G0W0+BSE predicts that SiGeO₄ (I4̄) (periodic 3/3 multilayer) has an electron–hole binding energy of the lowest direct excitonic state of 1.642 eV, an optical gap (lowest bright exciton) of 6.329 eV and an index of refraction n at a wavelength of 589 nm accounting for electron-hole attraction of 1.556.